Calculations on BaCdSi₂ (space group Amm2) with SevenNet-0 (machine-learned potential) (remark: doubtful: it relaxed to a cell whose proportions differ from the given one's by over 8%) yield a lowest zone-centre optic mode frequency (negative when imaginary) of 12.46 cm-1. With DFT (r2SCAN), we obtain for ordered Sn₀.₅Si₀.₅O₂ (space group Cmmm) a lowest zone-centre optic mode frequency (negative when imaginary) of 150.2 cm-1, an orientationally averaged electronic relative permittivity ε_r,∞ of 3.742 and a directionally averaged long-wavelength refractive index of 1.935. With SevenNet-0 (machine-learned potential), we obtain for InAgO (space group P4/mmm) (remark: doubtful: it relaxed to a cell whose proportions differ from the given one's by over 8%) a lowest zone-centre optic mode frequency (negative when imaginary) of -44.85 cm-1. With WC, we obtain for NiCu₂Al (space group F4̄3m) (at 3 GPa) a lowest zone-centre optic mode frequency (negative when imaginary) of 175.7 cm-1. Calculations on titanium dioxide-II (space group Pbcn) (+1% uniaxial strain along [001], other dimensions held) with DFT (r2SCAN) yield a lowest zone-centre optic mode frequency (negative when imaginary) of 139.7 cm-1. Calculations on ScTiN₂ (space group P4/mmm) (at 10 GPa) with DFT (r2SCAN) yield a lowest zone-centre optic mode frequency (negative when imaginary) of 293.2 cm-1. With PET-OMAD-S (machine-learned potential), we obtain for BaIn₂ (space group P4/nmm) (-4.5% uniaxial strain along [110]) a lowest zone-centre optic mode frequency (negative when imaginary) of 42.80 cm-1. With PET-OMat-S (machine-learned potential), we obtain for cubic SrF2 (space group Fm-3m) (-1% biaxial strain in the (110) plane) a lowest zone-centre optic mode frequency (negative when imaginary) of 199.4 cm-1. Calculations on Janus SnSSe (+1.5% biaxial strain in the (0001) plane, other dimensions held) with PET-MAD-S 1.6+D3(BJ) (machine-learned potential) yield a lowest zone-centre optic mode frequency (negative when imaginary) of 138.8 cm-1. With PET-MAD-S 1.6 (machine-learned potential), we obtain for ordered Ge₀.₅Si₀.₅O₂ (space group Cmmm) (+3% uniaxial strain along [010]) a lowest zone-centre optic mode frequency (negative when imaginary) of 198.6 cm-1. With SevenNet-0 (machine-learned potential), we obtain for ZrNbSi₄ (space group P2/c) a lowest zone-centre optic mode frequency (negative when imaginary) of 83.13 cm-1. Calculations on Sn3Si (space group P3m1) with DFT (PBEsol) yield a lowest zone-centre optic mode frequency (negative when imaginary) of 34.52 cm-1. With DFT (r2SCAN), we obtain for CdHg2Zn2Te5 (space group Imm2) (+0.75% uniaxial strain along [100]) a lowest zone-centre optic mode frequency (negative when imaginary) of 15.40 cm-1. With DFT (r2SCAN), we obtain for orthorhombic CaCl2 (space group Pnnm) a lowest zone-centre optic mode frequency (negative when imaginary) of 47.42 cm-1. Calculations on matlockite-type BaFI (space group P4/nmm) (-1.5% uniaxial strain along [110]) with DFT (PBE) yield a lowest zone-centre optic mode frequency (negative when imaginary) of 53.72 cm-1, an orientationally averaged electronic relative permittivity ε_r,∞ of 3.554 and a directionally averaged long-wavelength refractive index of 1.885. Calculations on CoAl₃ (space group Pm3̄m) (+3% uniaxial strain along [111], other dimensions held) with DFT (PBEsol) yield a lowest zone-centre optic mode frequency (negative when imaginary) of 100.7 cm-1. Calculations on Fe₂CoPt₅Ni₂ (space group P4mm) with PET-OMat-S (machine-learned potential) yield a lowest zone-centre optic mode frequency (negative when imaginary) of 42.95 cm-1. Calculations on SnPbSe2 (space group R-3m) (-3.6% biaxial strain in the (10-10) plane, other dimensions held) with DFT (PBE) yield a lowest zone-centre optic mode frequency (negative when imaginary) of 41.51 cm-1. Calculations on rhombohedral tungsten disulfide (+2% biaxial strain in the (10-10) plane) with GFN1-xTB (tight binding) yield a lowest zone-centre optic mode frequency (negative when imaginary) of 302.7 cm-1. Calculations on AgNbP₂ (space group R3̄m) with PET-OMat-S (machine-learned potential) yield a lowest zone-centre optic mode frequency (negative when imaginary) of -45.86 cm-1. Calculations on AgIn (space group P6̄m2) with DFT (PBE) yield a lowest zone-centre optic mode frequency (negative when imaginary) of 66.49 cm-1. With MACE-MPA-0 (machine-learned potential), we obtain for Hf2ZrSnO8 (space group C2/m) a lowest zone-centre optic mode frequency (negative when imaginary) of 89.44 cm-1. Calculations on ordered InAs₀.₇₅P₀.₂₅ (space group P4̄3m) with DFT (r2SCAN) yield a lowest zone-centre optic mode frequency (negative when imaginary) of 55.75 cm-1. With DFT (r2SCAN), we obtain for corundum-type indium oxide (space group R3̄c) (+1.5% shear strain between [1-100] and [0001]) a lowest zone-centre optic mode frequency (negative when imaginary) of 127.3 cm-1, an orientationally averaged electronic relative permittivity ε_r,∞ of 4.473 and a directionally averaged long-wavelength refractive index of 2.115. Experiment gives unstrained In2O3 (Ia-3) an electronic permittivity of 4.5. Experiment gives unstrained In2O3 (cubic, Tl2O3 type, Ia-3) a refractive index of 2.08 (at 589.3 nm).